Simulation summary

MACE-MPA-0 (machine-learned potential) gives neutral V_{Pt} (next to 7 Ni, 1 Pt and 5 Si) in Pt2Ni6GeSi3 in No. 6 (24-atom cell, from the pure elements) a defect formation energy of 1.31 eV.
PW91 gives neutral V_{As} (site 2 of 2) in Na2LiGaAs2 in No. 64 (24-atom cell, from the pure elements) (remark: doubtful: it includes the strain energy of another functional's geometry) a defect formation energy of 2.29 eV.
PBE gives a neutral K vacancy in CsKBr2 in R-3m (28-atom cell, from the pure elements) a defect formation energy of 4.65 eV.
PBEsol gives neutral H_{i} in KReO4 (potassium tetraoxorhenate(VII)) in No. 15 (24-atom cell, from the pure elements) a defect formation energy of 0.91 eV.
PBE+D3 predicts that neutral Zn_{Si} in zinc orthosilicate-II (28-atom cell, from the pure elements) (remark: doubtful: it includes the strain energy of another functional's geometry) has a defect formation energy of 8.21 eV.
LDA predicts that neutral V_{S} (site 4 of 7) in Nb2W2S7Se in No. 156 (36-atom cell, from the pure elements) (remark: doubtful: it includes the strain energy of another functional's geometry) has a defect formation energy of 4.10 eV.
optB88-vdW gives neutral V_{Tl} in B1 thallous chloride (32-atom cell, Tl-rich) (remark: doubtful: it includes the strain energy of another functional's geometry) a defect formation energy of 2.29 eV.
PBEsol gives neutral V_{F} (site 3 of 4) in Na4CuPdF8 in No. 2 (28-atom cell, from the pure elements) a defect formation energy of 3.63 eV.
r2SCAN gives neutral Ta_{Nb} in Ta3Nb2C5 in No. 12 (30-atom cell, from the pure elements) (remark: doubtful: it includes the strain energy of another functional's geometry) a defect formation energy of -0.25 eV.
SevenNet-0 (machine-learned potential) gives neutral V_{Si} (site 1 of 4) in SnGeSi4N8 in No. 6 (28-atom cell, from the pure elements) a defect formation energy of 10.31 eV.
WC predicts that neutral V_{O} (site 2 of 3) in Hf3TiO8 in No. 21 (36-atom cell, from the pure elements) (remark: doubtful: it includes the strain energy of another functional's geometry) has a defect formation energy of 7.04 eV.
LDA predicts that neutral S_{i} in SrMg2CS in No. 156 (30-atom cell, from the pure elements) (remark: doubtful: it includes the strain energy of another functional's geometry) has a defect formation energy of -0.79 eV.
SevenNet-0+D3(BJ) (machine-learned potential) predicts that neutral V_{Se} (site 1 of 3) in Ga4Se3S in No. 44 (32-atom cell, from the pure elements) has a defect formation energy of 2.29 eV.
PET-OMat-S+D3(BJ) (machine-learned potential) predicts that neutral V_{S} (site 1 of 4) in WMo3S8 in No. 25 (24-atom cell, from the pure elements) has a defect formation energy of 3.41 eV.
SevenNet-0+D3(BJ) (machine-learned potential) gives neutral V_{Sr} in Sr2Ta2O7 (strontium pyrotantalate) in No. 227 (44-atom cell, from the pure elements) a defect formation energy of 8.50 eV.
PBE gives neutral S_{Se} in Ge2SSe in No. 31 (32-atom cell, from the pure elements) (remark: doubtful: it includes the strain energy of another functional's geometry) a defect formation energy of -0.15 eV.
PET-OMat-S+D3(BJ) (machine-learned potential) gives a neutral Li vacancy (2-fold site) in Li3N in P6/mmm (under +1% of biaxial strain in the (0001) plane, 32-atom cell, Li-rich) a defect formation energy of 2.87 eV.
PBE gives a neutral Zr-on-W antisite in ZrWS2 in Pmm2 (32-atom cell, from the pure elements) a defect formation energy of -3.44 eV.
PBEsol gives neutral V_{Ti} (site 1 of 2) in Ti3CN2 in No. 71 (30-atom cell, from the pure elements) a defect formation energy of 5.20 eV.
PBEsol gives neutral V_{F} in α-PbO2-type zinc(II) fluoride (24-atom cell, F-rich) a defect formation energy of 5.20 eV.
PBEsol predicts that neutral Ga_{In} (site 4 of 4) in In4Ga2P3As3 in No. 8 (36-atom cell, from the pure elements) has a defect formation energy of -0.35 eV.
PBEsol gives neutral V_{Se} in LiSbSe2 in No. 166 (28-atom cell, from the pure elements) a defect formation energy of 1.78 eV.
BLYP predicts that neutral F_{i} in GeSi3 in No. 160 (32-atom cell, Si-rich) (remark: doubtful: it includes the strain energy of another functional's geometry) has a defect formation energy of -1.09 eV.
r2SCAN+rVV10 predicts that a neutral O interstitial in WMo3Se8 in P-6m2 (36-atom cell, from the pure elements) (remark: doubtful: it includes the strain energy of another functional's geometry) has a defect formation energy of 0.23 eV.